Computed values

optB88-vdW//rev-vdW-DF2 run on Ru(C2H5)Cp(CO)2* → Ru(CH3CH)Cp(CO)2* + H* on Ru(10-15) with 4.1 co-adsorbed C₂H₅ per nm², 1.69 nm² cell (remark: the same calculation in rev-vdW-DF2 missed its lab check on clean surfaces' barriers; it binds differently on the clean surface) finished: E_TS(covered) − E_TS(clean), both relative to the gas phase = 0.78 eV
r2SCAN+rVV10//rev-vdW-DF2 run on the reaction HCOOH* → COOH* + H* on Mo(321) precovered with 9.0 CO per nm², 1.11 nm² cell (remark: the same calculation in rev-vdW-DF2 missed its lab check on clean surfaces' barriers; the layer has a lower arrangement that the search missed; the layer rearranges into a higher form than its reference, and a lower one may exist; the search may have missed a lower arrangement of the layer) finished: E_TS(covered) − E_TS(clean), both relative to the gas phase = 0.96 eV
RPBE//rev-vdW-DF2 run on reaction Rh(EtCp)(chd)* + O* → Rh(cyclo[C(CHCH3)CHCHCHCH])(chd)* + OH* on Rh(111) precovered with 7.6 O per nm², 1.57 nm² cell, chd: 1,3-cyclohexadiene (remark: the layer has a lower arrangement that the search missed; the layer rearranges into a lower form than its reference; the search may have missed a lower arrangement of the layer; it binds differently on the clean surface; the clean surface's cell may differ in width) finished: E_TS(covered) − E_TS(clean), both relative to the gas phase = 0.29 eV
RPBE//rev-vdW-DF2 run on HCOOH* → COOH* + H* on Cp-precovered Ir(111) (1.9 Cp/nm²), 1.61 nm² cell (remark: the layer has a lower arrangement that the search missed; the clean surface's cell may differ in width) finished: E_TS(covered) − E_TS(clean), both relative to the gas phase = -0.15 eV